Computed values

crystal  system  theory  remark  result
subsurface interstitial P under the Si/Ti-terminated Ti5Si3(0001) surface  2.1 P atoms/nm², most stable site 2.15 to 4.3 Å deep  RPBE on rescaled rev-vdW-DF2 geometries  the same calculation in rev-vdW-DF2 missed its lab check on pure metals  phosphorus absorption energy (gas reference: PH3 minus 3/2 H2, negative for exothermic uptake) -1.95 eV; energy relative to the adsorbed state P* -0.32 eV
interstitial oxygen beneath the stepped Ir(211) surface  most stable subsurface site within 2.15 Å of the surface, 1.4 O per nm²  rev-vdW-DF2  this method missed its lab check on pure metals  absorption energy (O referenced to gas-phase H2O − H2, negative = exothermic) 3.65 eV; energy relative to the adsorbed state O* 3.88 eV
subsurface interstitial O under the Si-terminated C49-TiSi2(021) surface  axes a < c < b, 1.2 O atoms/nm², most stable site 2.37 to 4.73 Å deep  RPBE on rescaled rev-vdW-DF2 geometries  the same calculation in rev-vdW-DF2 missed its lab check on pure metals; the real surface would probably be partly covered by its own adatoms  absorption energy (O referenced to gas-phase H2O − H2, negative = exothermic) 2.08 eV; energy relative to the adsorbed state O* 3.00 eV